Simulation summary

At the GW (G0W0 from PBEsol) level, GaAlN2 (space group P3m1) shows a computed smallest direct gap of 4.320 eV.